transition-state theory on ωB97M-V//r²SCAN+rVV10 gives HfCl4 adsorbed on a full inhibitor layer of 1,2-ethanedithiol (bound by ethanedithiol + OH* → C2H5S2* + H2O; 3.3 per nm²) on amorphous HfO2 with 6.7 OH/nm² (lateral cell area: 1.19 nm²) (remark: not checked against measurements; one patch of a glass that a learned potential made; with estimated vibrations) an Arrhenius desorption activation energy of the intact molecule at 250 °C of 1.25 eV, a lg(k_des/s⁻¹), molecular desorption, T = 150 °C of 3.3, a lg(k_des/s⁻¹), molecular desorption, T = 250 °C of 6.2 and a lg(k_des/s⁻¹), molecular desorption, T = 350 °C of 8.1.